[r²SCAN+U] CdNiRhF6 [P-31c]: V_zz(Rh) = 20.1 ×10²¹ V/m², quadrupole asymmetry parameter for rhodium = 0.32, V_zz(F) = -11.0 ×10²¹ V/m², quadrupole asymmetry parameter for fluorine = 0.76
[r²SCAN+rVV10] BaMgSb2 [I4/mmm]: V_zz(Ba) = 0.26 ×10²¹ V/m², quadrupole asymmetry parameter for barium = 0.00, abs(C_Q) for Ba = 1.46 MHz, maximum barium nuclear quadrupole resonance (NQR) frequency = 0.729 MHz, V_zz(Mg) = 0.02 ×10²¹ V/m²
[r2SCAN meta-GGA] Sc5Co2Al4 [Pbam]: V_zz(Co) = 7.02 ×10²¹ V/m², quadrupole asymmetry parameter for cobalt = 0.70, abs(C_Q) for Co = 71.3 MHz, maximum cobalt nuclear quadrupole resonance (NQR) frequency = 14.5 MHz
[r2SCAN meta-GGA] Fe2PtAu [P4/mmm]: V_zz(Fe) = 5.30 ×10²¹ V/m², quadrupole asymmetry parameter for iron = 0.00